Simulation summary

PET-OMat-S (machine-learned potential) run on CoAuInSb (Pm), Pm order with 50% unlike pairs finished: total energy with respect to the Pmn21-ordered phase = -10.07 meV per atom
HSE06 run on MgHF (Ima2, orthorhombic) finished: total energy with respect to the Pmn21-ordered phase = 1.133 meV per atom
SCAN+rVV10 run on copper zinc tin sulfide (Pmc2_1, orthorhombic) (remark: doubtful: it includes the strain energy of another functional's geometry) finished: total energy with respect to the Pmn21-ordered phase = 39.75 meV per atom
vdW-DF-cx run on Mg2TiSiN4 (Pmc2_1, orthorhombic) (remark: doubtful: it includes the strain energy of another functional's geometry) finished: total energy with respect to the Pmn21-ordered phase = -13.11 meV per atom